First-principles data

Ca2LaNbO6 (space group Pc, #7), Zr at the La position by r²SCAN with HSE06 band edges (remark: further charges may be stable) -> emission width at 300 K (hole capture at charge 0) 0.66 eV
Dy2O3 (space group Ia-3), Al on Dy's site, site 8a at 0 0 0 by r²SCAN with HSE06 band edges (remark: further charges may be stable) -> emission width at 300 K (electron capture at charge +1) 0.72 eV
calcium ferrite-type strontium scandate, O vacancy, site 4c at 0.07 0.25 0.57 by r²SCAN with HSE06 band edges (remark: further charges may be stable) -> emission width at 300 K (hole capture at charge +1) 0.62 eV
Mo2O11Ta2 (space group R-3m, #166), O vacancy, site 18h at 0.16 0.84 0.08 by r²SCAN+rVV10 with HSE06 band edges (remark: further charges may be stable) -> emission width at 300 K (hole capture at charge +1) 0.78 eV